Crystal; Space group; Functional; Remark; Result
hexagonal Laves phase MoBe2; -; r²SCAN+rVV10; -; "Drude plasma frequency for E ∥ a 3.34 eV; plasma frequency along the b axis 3.34 eV; plasma energy along the c direction 4.48 eV; largest principal plasma frequency 4.48 eV"
orthorhombic Y3InTe2; No. 71; HSE06; "without scattering by electrons; metallic, and in good metals electrons carry most of the heat; the lattice part leaves out scattering by electrons, so may be too high"; "aa component of the lattice thermal conductivity tensor at 300 K (phonon Boltzmann equation, DFT-HSE06) 10.61 W/(m K); lattice thermal conductivity along the b axis at 300 K from the Boltzmann transport equation with HSE06 19.36 W/(m K); κL along c at 300 K (HSE06, phonon BTE) 10.90 W/(m K); average lattice thermal conductivity without isotope scattering at 300 K from the Boltzmann transport equation using HSE06 13.83 W/(m K); κph at 300 K along the most thermally conductive direction, from the BTE at the HSE06 level 19.36 W/(m K)"
orthorhombic Mg3TeSe2; No. 36; r²SCAN+rVV10; -; net magnetic moment μ 0.00 μB per atom
rhombohedral Ti3PtN(01-12) surface; No. 167; r2SCAN; -; specific surface energy 2.31 J/m²
double perovskite Ba2YTaO6; No. 225; r2SCAN; -; net magnetic moment μ 0.00 μB per atom
orthorhombic Tb3Cu4Sn2Ge2; No. 71; r2SCAN; -; cell volume per atom 19.0 Å³ per atom
Mg4TeSe2S; I-42m; r2SCAN; -; "mass density 3.19 g/cc; energy above the convex hull of competing phases 27 meV/atom; cohesion energy 3.53 eV per atom"
tetragonal Y4Ga2O; No. 139; r2SCAN; -; "mass density 5.25 g/cc; energy above the convex hull of competing phases 69 meV/atom; cohesion energy 4.89 eV per atom; D(EF) 0.25 per eV per atom"
RhTe6Cl3; R-3c; HSE06+D3; -; "calculated minimum direct band gap 1.75 eV; mass density 5.95 g/cc; energy above the convex hull of competing phases 1 meV/atom"
C15 LaRh2; -; r2SCAN; -; "line resistivity at 8 nm linewidth and 300 K (square cross-section, r2SCAN with any spin-orbit coupling correction) 53.8 micro-ohm cm; Drude relaxation time at 300 K (r2SCAN, with any spin-orbit correction) 13.3 fs; ρph(77 K) from Ziman's formula (r2SCAN, with any SOC correction) 5.24 micro-ohm cm; unscreened plasma frequency ωp from the r²SCAN functional 3.66 eV; r2SCAN phonon-limited temperature coefficient of resistivity α at 300 K with any correction for spin-orbit coupling 0.349 % per K; ratio of worst-direction to best-direction resistivity in r2SCAN, after any SOC correction 1.00"
tetragonal ZrVN; No. 129; r2SCAN; -; formation enthalpy -1.36 eV per atom
tetragonal ordered Cd0.2Zn0.8O; No. 119; r2SCAN; -; "κ_lat along the a axis at 300 K from the phonon Boltzmann equation in r2SCAN 18.98 W/(m K); κL along b at 300 K (r2SCAN, phonon BTE) 18.98 W/(m K); c-axis lattice thermal conductivity at 300 K from the Boltzmann transport equation with r2SCAN 8.51 W/(m K); thermal-conductivity-weighted median phonon mean free path at 300 K from r2SCAN BTE calculations 35.8 nm; average lattice thermal conductivity κL at 300 K without isotope scattering (Boltzmann transport equation, r2SCAN) 16.57 W/(m K); Γ_4ph/Γ_total of heat-carrying phonons at 300 K (r2SCAN, BTE) 14.7 %"